Within DD-r2SCAN, a Ta(Al) center in Al1 N1 (spin magnetic moments of 0 and 1 μB in charge states +2 and +1, respectively) (remark: such values missed their lab check) is found to have a relaxation energy in charge state +2, from the equilibrium geometry of charge state +1 of 0.90 eV, a dimensionless Huang–Rhys coupling constant S for the defect relaxing in charge state +2 from its charge +1 geometry of 19, a ħω_eff, charge state q = +2, along the +2/+1 configuration coordinate of 41 meV, a relaxation energy in charge state +1, from the equilibrium geometry of charge state +2 of 0.86 eV, a dimensionless Huang–Rhys coupling constant S for the defect relaxing in charge state +1 from its charge +2 geometry of 19 and a ħω_eff, charge state q = +1, along the +2/+1 configuration coordinate of 38 meV. A N(O)-H(i) pair in α-quartz SiO2 (space group P3221, No. 154) (N↑ − N↓ equivalent to 1 μB at q = -1 and 0 μB at q = -2, higher-lying local minimum at q = -2) was studied in DFT (r2SCAN) (remark: one charge is never the lowest (negative U); the pair isn't bound at some charges; from an extrapolated curve; such values missed their lab check), where its relaxation energy in charge state -2, from the equilibrium geometry of charge state -1 equals 3.33 eV. Within hybrid DFT (HSE06), an Au(Al) center in alpha-Al2O3 (space group R-3c, No. 167) (spin magnetic moments of 1 and 2 μB in charge states +1 and 0, respectively) (remark: such values missed their lab check) is found to have a relaxation energy in charge state +1, from the equilibrium geometry of charge state 0 of 1.32 eV, a dimensionless Huang–Rhys coupling constant S for the defect relaxing in charge state +1 from its charge 0 geometry of 22, a ħω_eff, charge state q = +1, along the +1/0 configuration coordinate of 51 meV, a relaxation energy in charge state 0, from the equilibrium geometry of charge state +1 of 1.48 eV, a dimensionless Huang–Rhys coupling constant S for the defect relaxing in charge state 0 from its charge +1 geometry of 25 and a ħω_eff, charge state q = 0, along the +1/0 configuration coordinate of 50 meV. A Nb(B) center in cubic BAs was studied in DD-RSH-CAM (remark: unreliable, as a larger cell changes the relaxation energy greatly), where its lattice reorganization energy λ (e⁻ capture, initial q = +1) equals 0.07 eV. A Fe(Hf) center in ordered Hf0.5Zr0.5O2 (space group Pc, No. 7) (spin magnetic moments of 5 and 6 μB in charge states +1 and 0, respectively) was studied in DD-r2SCAN (remark: the same atoms are lower as another defect; the spin is unsure; such values missed their lab check), where its relaxation energy in charge state +1, from the equilibrium geometry of charge state 0 equals 0.89 eV, its dimensionless Huang–Rhys coupling constant S for the defect relaxing in charge state +1 from its charge 0 geometry equals 23, its ħω_eff, charge state q = +1, along the +1/0 configuration coordinate equals 31 meV, its relaxation energy in charge state 0, from the equilibrium geometry of charge state +1 equals 1.28 eV, its dimensionless Huang–Rhys coupling constant S for the defect relaxing in charge state 0 from its charge +1 geometry equals 35 and its ħω_eff, charge state q = 0, along the +1/0 configuration coordinate equals 31 meV. Within DFT (r2SCAN), C on O's site in monoclinic ZrO2 (space group P21/c) (on the O site with 3 Zr neighbours at a mean 2.09 Å, net spin 1 μB at charge +3 and 2 μB at charge +2) (remark: it has rearranged away from the named sites; one charge is never the lowest (negative U); the spin is unsure; from an extrapolated curve; such values missed their lab check) is found to have a relaxation energy in charge state +2, from the equilibrium geometry of charge state +3 of 3.10 eV. C on O's site in wurtzite ZnO (space group P63mc) (net spin 0 μB at charge +6 and 1 μB at charge +5, in a metastable form at charge +6) was studied in DD-r2SCAN (remark: one charge is never the lowest (negative U); an unsure charge correction; from an extrapolated curve; such values missed their lab check), where its relaxation energy in charge state +5, from the equilibrium geometry of charge state +6 equals 1.15 eV. Within DD-r2SCAN, a P(Ge)-V(Ge) pair in Ge (spin magnetic moments of 0 and 1 μB in charge states -1 and -2, respectively) (remark: the spin is unsure; depends on the cell's size; such values missed their lab check) is found to have a relaxation energy in charge state -1, from the equilibrium geometry of charge state -2 of 0.03 eV, a dimensionless Huang–Rhys coupling constant S for the defect relaxing in charge state -1 from its charge -2 geometry of 3.2, a ħω_eff, charge state q = -1, along the -1/-2 configuration coordinate of 9 meV, a relaxation energy in charge state -2, from the equilibrium geometry of charge state -1 of 0.04 eV, a dimensionless Huang–Rhys coupling constant S for the defect relaxing in charge state -2 from its charge -1 geometry of 4.2 and a ħω_eff, charge state q = -2, along the -1/-2 configuration coordinate of 10 meV. Within DD-r2SCAN, C on O's site next to La on Hf's site in monoclinic HfO2 (space group P21/c) (on the O site with 3 Hf neighbours at a mean 2.08 Å, net spin 1 μB at charge +2 and 2 μB at charge +1, in a metastable form at charge +1) (remark: it has rearranged away from the named sites; one charge is never the lowest (negative U); such values missed their lab check) is found to have a relaxation energy in charge state +2, from the equilibrium geometry of charge state +1 of 1.10 eV, a dimensionless Huang–Rhys coupling constant S for the defect relaxing in charge state +2 from its charge +1 geometry of 32, a ħω_eff, charge state q = +2, along the +2/+1 configuration coordinate of 29 meV, a relaxation energy in charge state +1, from the equilibrium geometry of charge state +2 of 1.09 eV, a dimensionless Huang–Rhys coupling constant S for the defect relaxing in charge state +1 from its charge +2 geometry of 31 and a ħω_eff, charge state q = +1, along the +2/+1 configuration coordinate of 29 meV. A V(In)-V(O) pair in bixbyite In2O3 (space group Ia-3, No. 206) (In site, CN = 6 (O), d_avg = 2.19 Å, M = 1 μB (q = 0), 0 μB (q = -1)) was studied in DFT (r2SCAN) (remark: one charge is never the lowest (negative U); such values missed their lab check), where its relaxation energy in charge state 0, from the equilibrium geometry of charge state -1 equals 0.52 eV, its dimensionless Huang–Rhys coupling constant S for the defect relaxing in charge state 0 from its charge -1 geometry equals 16, its ħω_eff, charge state q = 0, along the 0/-1 configuration coordinate equals 23 meV, its relaxation energy in charge state -1, from the equilibrium geometry of charge state 0 equals 0.88 eV, its dimensionless Huang–Rhys coupling constant S for the defect relaxing in charge state -1 from its charge 0 geometry equals 25 and its ħω_eff, charge state q = -1, along the 0/-1 configuration coordinate equals 30 meV. A Li(Be) center in wurtzite BeO (space group P63mc, No. 186) (spin magnetic moments of 1 and 0 μB in charge states 0 and -1, respectively) was studied in DD-r2SCAN (remark: such values missed their lab check), where its relaxation energy in charge state 0, from the equilibrium geometry of charge state -1 equals 1.47 eV, its dimensionless Huang–Rhys coupling constant S for the defect relaxing in charge state 0 from its charge -1 geometry equals 16, its ħω_eff, charge state q = 0, along the 0/-1 configuration coordinate equals 82 meV, its relaxation energy in charge state -1, from the equilibrium geometry of charge state 0 equals 1.75 eV, its dimensionless Huang–Rhys coupling constant S for the defect relaxing in charge state -1 from its charge 0 geometry equals 16 and its ħω_eff, charge state q = -1, along the 0/-1 configuration coordinate equals 101 meV. An Ag(In) center in In1 P1 (spin magnetic moments of 2 and 1 μB in charge states 0 and -1, respectively) was studied in DFT (r2SCAN) (remark: such values missed their lab check), where its relaxation energy in charge state 0, from the equilibrium geometry of charge state -1 equals 0.07 eV, its dimensionless Huang–Rhys coupling constant S for the defect relaxing in charge state 0 from its charge -1 geometry equals 5.1, its ħω_eff, charge state q = 0, along the 0/-1 configuration coordinate equals 10 meV, its relaxation energy in charge state -1, from the equilibrium geometry of charge state 0 equals 0.08 eV, its dimensionless Huang–Rhys coupling constant S for the defect relaxing in charge state -1 from its charge 0 geometry equals 5.6 and its ħω_eff, charge state q = -1, along the 0/-1 configuration coordinate equals 11 meV. Within HISS, a Fe(Ga)-V(N) pair in Ga1 N1 (spin magnetic moments of 4 and 5 μB in charge states +2 and +1, respectively) (remark: such values missed their lab check) is found to have a relaxation energy in charge state +2, from the equilibrium geometry of charge state +1 of 1.24 eV, a dimensionless Huang–Rhys coupling constant S for the defect relaxing in charge state +2 from its charge +1 geometry of 59, a ħω_eff, charge state q = +2, along the +2/+1 configuration coordinate of 19 meV, a relaxation energy in charge state +1, from the equilibrium geometry of charge state +2 of 1.02 eV, a dimensionless Huang–Rhys coupling constant S for the defect relaxing in charge state +1 from its charge +2 geometry of 50 and a ħω_eff, charge state q = +1, along the +2/+1 configuration coordinate of 18 meV. Within HISS, a Zn(Si)-Zn(Si) pair in Si (spin magnetic moments of 2 and 1 μB in charge states 0 and -1, respectively) (remark: the spin is unsure; such values missed their lab check) is found to have a relaxation energy in charge state 0, from the equilibrium geometry of charge state -1 of 0.07 eV, a dimensionless Huang–Rhys coupling constant S for the defect relaxing in charge state 0 from its charge -1 geometry of 3.3, a ħω_eff, charge state q = 0, along the 0/-1 configuration coordinate of 21 meV, a relaxation energy in charge state -1, from the equilibrium geometry of charge state 0 of 0.08 eV, a dimensionless Huang–Rhys coupling constant S for the defect relaxing in charge state -1 from its charge 0 geometry of 3.5 and a ħω_eff, charge state q = -1, along the 0/-1 configuration coordinate of 23 meV. A Ni(La) center in hexagonal La2O3 (space group P-3m1, No. 164) (spin magnetic moments of 5 and 4 μB in charge states +2 and +1, respectively) was studied in hybrid DFT (HSE06) (remark: the same atoms are lower as another defect; the spin is unsure; from an extrapolated curve; such values missed their lab check), where its relaxation energy in charge state +2, from the equilibrium geometry of charge state +1 equals 1.03 eV. A Tc(Ge) center in rutile GeO2 (space group P42/mnm, No. 136) (spin magnetic moments of 3 and 2 μB in charge states 0 and -1, respectively) was studied in HISS (remark: such values missed their lab check), where its relaxation energy in charge state 0, from the equilibrium geometry of charge state -1 equals 0.77 eV, its dimensionless Huang–Rhys coupling constant S for the defect relaxing in charge state 0 from its charge -1 geometry equals 9.8, its ħω_eff, charge state q = 0, along the 0/-1 configuration coordinate equals 72 meV, its relaxation energy in charge state -1, from the equilibrium geometry of charge state 0 equals 0.75 eV, its dimensionless Huang–Rhys coupling constant S for the defect relaxing in charge state -1 from its charge 0 geometry equals 9.6 and its ħω_eff, charge state q = -1, along the 0/-1 configuration coordinate equals 71 meV. Within hybrid DFT (HSE06), S on C's site next to interstitial C in 4H-SiC (space group P63mc) (on the hexagonal site of C, net spin 1 μB at charge +1 and 0 μB at charge 0, in a metastable form at charge 0) (remark: such values missed their lab check) is found to have a relaxation energy in charge state +1, from the equilibrium geometry of charge state 0 of 0.58 eV, a dimensionless Huang–Rhys coupling constant S for the defect relaxing in charge state +1 from its charge 0 geometry of 14, a ħω_eff, charge state q = +1, along the +1/0 configuration coordinate of 36 meV, a relaxation energy in charge state 0, from the equilibrium geometry of charge state +1 of 0.49 eV, a dimensionless Huang–Rhys coupling constant S for the defect relaxing in charge state 0 from its charge +1 geometry of 9.7 and a ħω_eff, charge state q = 0, along the +1/0 configuration coordinate of 44 meV. Within DD-r2SCAN, a Li(Ga)-H(i) pair in beta-Ga2O3 (space group C2/m, No. 12) (Ga site, CN = 4 (O), d_avg = 1.84 Å, M = 2 μB (q = +1), 1 μB (q = 0)) (remark: such values missed their lab check) is found to have a relaxation energy in charge state +1, from the equilibrium geometry of charge state 0 of 1.30 eV, a dimensionless Huang–Rhys coupling constant S for the defect relaxing in charge state +1 from its charge 0 geometry of 30, a ħω_eff, charge state q = +1, along the +1/0 configuration coordinate of 38 meV, a relaxation energy in charge state 0, from the equilibrium geometry of charge state +1 of 1.46 eV, a dimensionless Huang–Rhys coupling constant S for the defect relaxing in charge state 0 from its charge +1 geometry of 30 and a ħω_eff, charge state q = 0, along the +1/0 configuration coordinate of 43 meV. Ag on Sn's site in rutile SnO2 (space group P42/mnm) (net spin 0 μB at charge +1 and 1 μB at charge 0) was studied in hybrid DFT (HSE06) (remark: such values missed their lab check), where its relaxation energy in charge state +1, from the equilibrium geometry of charge state 0 equals 0.82 eV, its dimensionless Huang–Rhys coupling constant S for the defect relaxing in charge state +1 from its charge 0 geometry equals 15, its ħω_eff, charge state q = +1, along the +1/0 configuration coordinate equals 47 meV, its relaxation energy in charge state 0, from the equilibrium geometry of charge state +1 equals 0.90 eV, its dimensionless Huang–Rhys coupling constant S for the defect relaxing in charge state 0 from its charge +1 geometry equals 17 and its ħω_eff, charge state q = 0, along the +1/0 configuration coordinate equals 45 meV. A Mg(C) center in C (space group Fd-3m, No. 227) (spin magnetic moments of 2 and 1 μB in charge states 0 and -1, respectively) was studied in HISS (remark: such values missed their lab check), where its relaxation energy in charge state 0, from the equilibrium geometry of charge state -1 equals 0.18 eV, its dimensionless Huang–Rhys coupling constant S for the defect relaxing in charge state 0 from its charge -1 geometry equals 2.3, its ħω_eff, charge state q = 0, along the 0/-1 configuration coordinate equals 80 meV, its relaxation energy in charge state -1, from the equilibrium geometry of charge state 0 equals 0.20 eV, its dimensionless Huang–Rhys coupling constant S for the defect relaxing in charge state -1 from its charge 0 geometry equals 2.3 and its ħω_eff, charge state q = -1, along the 0/-1 configuration coordinate equals 86 meV. Within hybrid DFT (HSE06), a vacancy of La in rhombohedral LaAlO3 (space group R-3c) (net spin 4 μB at charge +1 and 3 μB at charge 0) (remark: the spin is unsure; from an extrapolated curve; such values missed their lab check) is found to have a relaxation energy in charge state +1, from the equilibrium geometry of charge state 0 of 0.84 eV and a dimensionless Huang–Rhys coupling constant S for the defect relaxing in charge state +1 from its charge 0 geometry of 26. Within HISS, a Se(As)-H(i) pair in As1 Ga1 (N↑ − N↓ equivalent to 0 μB at q = +2 and 1 μB at q = +1, higher-lying local minimum at q = +1) (remark: one charge is never the lowest (negative U); the pair isn't bound at some charges; such values missed their lab check) is found to have a relaxation energy in charge state +2, from the equilibrium geometry of charge state +1 of 0.47 eV, a dimensionless Huang–Rhys coupling constant S for the defect relaxing in charge state +2 from its charge +1 geometry of 20, a ħω_eff, charge state q = +2, along the +2/+1 configuration coordinate of 23 meV, a relaxation energy in charge state +1, from the equilibrium geometry of charge state +2 of 0.35 eV, a dimensionless Huang–Rhys coupling constant S for the defect relaxing in charge state +1 from its charge +2 geometry of 19 and a ħω_eff, charge state q = +1, along the +2/+1 configuration coordinate of 18 meV. Within DFT (r2SCAN), a W(In)-O(i) pair in Ga1 In1 O4 Zn1 (space group P2/m, No. 10) (ordered cation arrangement, at the In site with 6 O nearest neighbours, mean distance 2.19 Å, net magnetization 0 μB in charge state +3 and 1 μB in charge state +2, metastable structure in charge state +3) (remark: one charge is never the lowest (negative U); from an extrapolated curve; such values missed their lab check) is found to have a relaxation energy in charge state +3, from the equilibrium geometry of charge state +2 of 2.59 eV, a dimensionless Huang–Rhys coupling constant S for the defect relaxing in charge state +3 from its charge +2 geometry of 81, a relaxation energy in charge state +2, from the equilibrium geometry of charge state +3 of 2.06 eV and a dimensionless Huang–Rhys coupling constant S for the defect relaxing in charge state +2 from its charge +3 geometry of 77. Within DFT (r2SCAN), a Cl(Te) center in Te1 Zn1 (spin magnetic moments of 1 and 0 μB in charge states 0 and -1, respectively) (remark: one charge is never the lowest (negative U); from an extrapolated curve; such values missed their lab check) is found to have a relaxation energy in charge state -1, from the equilibrium geometry of charge state 0 of 1.56 eV.